{"compound": "CsRb2SiF7", "space_group": "P4/mbm", "method": "r²SCAN", "isochoric specific heat at 298 K [J/(g K)]": 0.490}
{"compound": "FGaTe", "space_group": "Pnnm, no. 58", "method": "r2SCAN+rVV10", "isochoric specific heat at 298 K [J/(g K)]": 0.316}
{"compound": "ISe2Tl5", "space_group": "I4/mcm, no. 140", "method": "r2SCAN+rVV10", "isochoric specific heat at 298 K [J/(g K)]": 0.151}
{"compound": "AcOCl", "space_group": "P4/nmm", "method": "r²SCAN", "isochoric specific heat at 298 K [J/(g K)]": 0.242}
{"compound": "Ge2MgO7Sr2 melilite", "method": "r²SCAN", "isochoric specific heat at 298 K [J/(g K)]": 0.497}
{"compound": "β-lanthanum pentaborate", "method": "r²SCAN", "isochoric specific heat at 298 K [J/(g K)]": 0.582}
{"compound": "Au2BaSe4Sn", "space_group": "I222, no. 23", "method": "r2SCAN+rVV10", "isochoric specific heat at 298 K [J/(g K)]": 0.199}
{"compound": "chalcopyrite-type ZGP", "method": "r²SCAN", "isochoric specific heat at 298 K [J/(g K)]": 0.436}
{"compound": "B4Mn3O12Y", "space_group": "R3, no. 146", "method": "r2SCAN+U", "isochoric specific heat at 298 K [J/(g K)]": 0.644}
{"compound": "TaNbO5", "space_group": "Cc", "method": "r²SCAN", "isochoric specific heat at 298 K [J/(g K)]": 0.370}
{"compound": "SrMn(BO3)2", "space_group": "R-3", "method": "r2SCAN+U", "isochoric specific heat at 298 K [J/(g K)]": 0.599}
{"compound": "rubidium hypophosphite (RbH2PO2)", "space_group": "Pnma, no. 62", "method": "r²SCAN", "isochoric specific heat at 298 K [J/(g K)]": 0.584}